Calculated properties

cubic ruthenium diselenide by r2SCAN meta-GGA → average self-force constant of Ru 270 N/m, average self-force constant of Se 210 N/m